First-principles data

nickel (Fm-3m), bound vacancy–chlorine pair, FM, Cl with 12 Ni neighbors, vacancy formation energy included, Cl chemical potential from HCl/H2
functional: r2SCAN on rescaled RPBE geometries
remark: not checked against measurements; this functional tends to overestimate metals' moments
solution energy without ZPE correction: 3.37 eV
solution energy including RPBE zero-point energy: 3.34 eV

Mo_4 cluster adsorbed on Ru(0001), most stable horizontal arrangement
functional: r2SCAN+rVV10
min. d(Mo–Mo), intracluster: 2.36 Å
closest contact with a surface Ru atom: 2.33 Å
total Bader charge of the cluster: 1.34 e
net spin magnetization of the cluster by Hirshfeld partitioning: 0.0 Bohr magnetons
binding energy of the cluster to the surface, relative to the free cluster in the same frozen geometry (positive if bound): 15.05 eV

indium gallium zinc oxide (P2/m), O-site Se, cation-ordered model, O sublattice site surrounded by 2 Ga + 2 Zn at 2.03 Å on average, spin moment 1 μB at charge +3 and 0 μB at charge +2, higher-energy local minimum at charge +3
functional: HSE
remark: one charge is never the lowest (negative U); one charge would lose its carrier to a band; such barriers missed their lab check, and real ones can be far lower
classical electron capture barrier at charge +3 from the configuration coordinate diagram: 0.56 eV
classical barrier to hole trapping by the defect in charge state +2, from configuration-coordinate curves: 0.30 eV

bare RuAl(110), Cl atom (bonded to Al and 2 Ru of the surface; one of 2 alike) of reacted PCl3 (split into P (on Al and Ru) and 3 × Cl (on Al and Ru)), coverage 1.00 per nm²
functional: r2SCAN+rVV10
remark: other products may be lower
bond length between adsorbate Cl and surface Al: 2.39 Å
closest Cl–Ru contact distance to the surface: 2.48 Å
max. Cl-Ru bond length (adsorbate-substrate): 2.51 Å
height along the surface normal, measured from the adsorbate-free slab's topmost heavy atom: 1.9 Å

methylated amorphous SiO2 (a model of SiOCH), with 2.8 Si-CH3 and 1.4 OH per nm², reaction O-H* + Ru(cymene)(chd) → O-Ru(chd)(cymene·H)* (Ru(cymene)(chd) = (1,3-cyclohexadiene)(p-cymene)ruthenium) at a full inhibitor layer of acetic acid (bound by AcOH + OH* → C2H3O2* + H2O; 0.7 per nm²), 1.45 nm² cell
functional: rev-vdW-DF2//r2SCAN+rVV10
remark: not checked against measurements; one patch of a glass that a learned potential made; the slab may have a lower form
reaction energy with the products still adsorbed, referenced to the separated reactants: 0.73 eV

surface reaction CH3CH(CH3)NC(CH3)NC(CH3)CH3* + O* ⟶ CH3CH(CH3)NC(CH3)NC(CH2)CH3* + OH* on the Cu(111) slab
functional: harmonic transition-state theory on optB88-vdW//rev-vdW-DF2
remark: the same calculation in rev-vdW-DF2 missed its lab check on barriers
log10 of the forward rate constant in site⁻¹ s⁻¹ at 200 °C and unit coverages: 13.0
log10 of the forward rate constant in site⁻¹ s⁻¹ at 300 °C and unit coverages: 13.1
log10 of the forward rate constant in site⁻¹ s⁻¹ at 400 °C and unit coverages: 13.1
log₁₀(k_−1/s⁻¹), reverse step, per site with θ = 1 for each reacting adsorbate, T = 300 °C: 6.3

P at the coincidence interface of Mo(110) with Ta-terminated WC-type TaN(0001), one solute atom per 1.05 nm², matched at 15:14 surface cells, rotated by 0.4°, TaN strained by 1.4% and -0.7%
functional: r²SCAN
remark: this method missed its lab check; an idealized interface, with no sites tried inside the TaN; the host has moments that may be an artifact
free-surface minus interface segregation energy per solute atom (Rice-Wang, negative = embrittling), with the solute on the TaN fracture surface: -2.12 eV
change in work of separation per unit area, solute on the TaN fracture surface: -0.32 J/m²

CCHCHCHCHC(ads) → CHCHCHC(ads) + CHC(ads) on C54-phase TiSi2(111) with Si termination
functional: harmonic transition-state theory on optB88-vdW//rev-vdW-DF2
remark: the same calculation in rev-vdW-DF2 missed its lab check on barriers; the barrier may be far too high, as the path may not begin at the reactant's lowest pose
log10 k_fwd (s⁻¹) at 200 °C: 1.6
log10 k_fwd (s⁻¹) at 300 °C: 3.6
log10 k_fwd (s⁻¹) at 400 °C: 5.0

orthorhombic Hf0.5Zr0.5O2 thin film between (111)-oriented TiN electrodes, with 5.6 additional oxygen atoms per square nanometer, Hf atom (bonded to 5 O at 2.09 to 2.20 Å and 1 B at 2.36 Å; bonded to the added B; 2.7 Å into the orthorhombic Hf0.5Zr0.5O2 from the electrode's outer plane that the polarization points towards) at interstitial B (1.6 Å into the orthorhombic Hf0.5Zr0.5O2 from the electrode's outer plane that the polarization points towards) in a stack
functional: r2SCAN ΔSCF
remark: atoms' shifts narrowly missed their lab check; one small model of the interface; the oxide has a head-to-head domain wall; includes a wider rearrangement of the stack; atoms move off their sites; a final state screened by an electron from the metal, up to 1 eV under the poorly screened one; the oxide's binding energies are probably too high
Hf 4f binding-energy shift from gaseous HfF4 (Fermi-level reference for the solid, vacuum-level reference for the gas): -9.20 eV

amorphous Ga2O3, O atom (bonded to 3 Ga; 3.52 Å from the defect) at an O vacancy holding one H (charge +1; as H on metal; the missing O was bonded to 3 Ga; nearest metals Ga at 1.8 Å, Ga at 2.0 Å, Ga at 2.9 Å, Ga at 3.0 Å and Ga at 3.4 Å)
functional: r²SCAN
remark: not checked against measurements; a learned potential made the glass; without the cell's charged background, about 0.2 eV higher per unit of positive charge; with the core hole its sign may differ
initial-state O 1s core-level binding energy shift relative to the O average in the defect-free film: -0.15 eV
defect-induced initial-state shift in the O 1s binding energy of the same atom: -0.08 eV

Al7GaN8 (Cm), interstitial Zn, ordered phase of the alloy
functional: HSE
remark: a charge may not be stable; a lower state may be missing; this method missed its lab check
lowest stable net charge: -2 e

the gas-phase dissociative ionization e⁻ + Zr(NMe2)(OH)2 → Zr(OH)2⁺ + NMe2 + 2 e⁻
functional: PBE0-D3(BJ)//ωB97X-D3(BJ)
remark: not checked against measurements
thermodynamic threshold (T = 0 K): 10.04 eV

180° DW on (010) in o-Hf0.250Zr0.750O2 (Pca21), tetragonal pattern in antiphase across the wall, in-register polar layers, local Pbca (space group 61) arrangement, 168-site random-alloy model, one configuration only
functional: LDA on r2SCAN+rVV10 geometries
remark: not checked against measurements
areal energy density of the domain wall: -29 mJ/m²
mean barrier for the wall to move one step, held flat (with oxygen crossing the cation plane): 234 mJ/m²

reaction W(N(CH3)2)2* → W(CH3NCH2)(N(CH3)2)* + H* on Si-terminated tetragonal WSi2(112)
functional: rev-vdW-DF2
length of the breaking C-H bond in the transition state: 1.58 Å
magnitude of the TS imaginary frequency with the slab atoms held fixed: 806 cm^-1
net charge on the adsorbate at the saddle point (Bader partitioning): -0.64 e
ΔZPE‡ (forward): -0.18 eV

SiHF3 surface species on a Mo5Si3(110) slab with silicon termination
functional: detailed balance with unit sticking on optB88-vdW//rev-vdW-DF2
remark: the same calculation in rev-vdW-DF2 missed its lab check on binding energies; some starts fell apart, so it may be short-lived
log10 of the thermal desorption rate constant k_des in s⁻¹ at 200 °C: 12.4
log10 of the thermal desorption rate constant k_des in s⁻¹ at 300 °C: 12.7
log10 of the thermal desorption rate constant k_des in s⁻¹ at 400 °C: 12.9

the gas-phase dissociative electron attachment e⁻ + MoCl4(NH2) → MoCl4⁻ + NH2
functional: ωB97M-V//ωB97X-D3(BJ)
remark: not checked against measurements
thermodynamic threshold (T = 0 K): -0.88 eV

HCl adsorbed on fluorinated rutile GeO2(110) with 5.6 terminal and 5.6 bridging F per nm², molecular adsorbate, areal density 0.93 nm⁻²
functional: r2SCAN+rVV10
substrate deformation energy E_def,sub: 0.01 eV
adsorbate strain energy (distortion/interaction analysis): 0.00 eV
interaction energy of adsorbate and substrate frozen in their adsorbed geometries: -0.28 eV
nonlocal dispersion contribution to the adsorption energy: -0.11 eV
ZPE change on adsorption: 0.03 eV
maximum harmonic frequency of the adsorbate: 2907 cm^-1

Mg-V co-doped wurtzite AlN with 33.3% Mg and 16.7% V on the cation sites, fully relaxed, single Al24Mg16V8N48 SQS, single domain
functional: GGA-PBEsol
remark: the same calculation in r2SCAN+rVV10 missed its lab check; the gap is narrow, which makes responses unsure
piezoelectric strain constant d31: -8.8 pm/V
piezoelectric strain constant d15: -2.3 pm/V

wurtzite AlN with Ca on 8.33% of the cation sites and Ta on 4.17% of the cation sites, stress-free, one quasi-random Al42Ca4Ta2N48 cell
functional: GGA-PBEsol
open-circuit longitudinal sound velocity along the c axis: 9.21 km/s

monoclinic hafnium(IV) oxide, Hf-site Au, net magnetization 1 μB (q = 0), 0 μB (q = -1)
functional: r²SCAN
remark: one charge is never the lowest (negative U); the host also self-traps holes; such energies were too low in their lab check
E_opt (vertical), hole photoionization to the valence band from charge 0: 1.71 eV

SiGe (F-43m) with P on 3.7% of the Si sites (8.7×10²⁰ cm⁻³), ordered alloy, periodic array of neutral dopants, at the undoped r2SCAN lattice, no spin-orbit coupling
functional: r²SCAN
remark: the same calculation in HSE06 missed its lab check
electron optical mass (pristine host, rigid-band model, same carrier concentration): 0.377 m₀
unscreened plasma frequency ħω_p (rigid-band model of the undoped host, same electron density): 1.78 eV

dissociation of adsorbed SiClCH3 into adsorbed CH3 and SiCl on the Si-terminated CoSi2(111) surface
functional: harmonic transition-state theory on RPBE//rev-vdW-DF2
log10 k_fwd (s⁻¹) at 200 °C: -2.0
log10 k_fwd (s⁻¹) at 300 °C: 0.6
log10 k_fwd (s⁻¹) at 400 °C: 2.4
log₁₀(k_−1/s⁻¹), reverse step, per site with θ = 1 for each reacting adsorbate, T = 300 °C: 0.9

amorphous oxide of In and Ga in the atomic ratio 3:1, random O atom, free of defects
functional: r2SCAN with half a core hole
remark: such values missed their lab check; a learned potential made the glass
O K-edge onset (σ = 0.25 Mb, 1 eV broadening, calibrated to expt. ZnO peak, avg. of 32 sites): 531.80 eV
photon energy at which the O K-edge absorption cross-section rises to 0.25 Mb (lowest of 32 sites, 1 eV broadening, calibrated on the experimental ZnO peak): 530.93 eV
32-site maximum of the O K-shell photoabsorption threshold Eth (0.25 Mb crossing, 1 eV smearing, calibrated to the experimental ZnO peak position): 532.60 eV
site-to-site variation in the oxygen K-edge onset (1σ, 32 sites): 0.44 eV
⟨E_onset⟩ of O K-edge XAS over the 8 sites bound to 2 In and 1 Ga (σ = 0.25 Mb, 1 eV smearing, energy scale set by the measured ZnO peak): 531.68 eV
O K-edge XAS onset energy averaged over the 6 sites coordinated by 3 In (at a cross section of 0.25 Mb, broadened by 1 eV, aligned to the experimental ZnO peak): 531.31 eV

PH3 on 1L h-BN, free-standing, molecular adsorbate, areal density 0.74 nm⁻²
functional: r2SCAN+rVV10
total Bader charge summed over the adsorbate atoms, net of nuclear charge: 0.00 e
vacuum energy level shift on adsorption: -0.02 eV